Formula & Space group & Functional & ε$_{2}$^inter(3 eV) & ε$_{2}$^inter(5 eV) \\
\hline
ScMgNiRh & P4mm, No. 99 & r²SCAN & 8.7 & 9.0 \\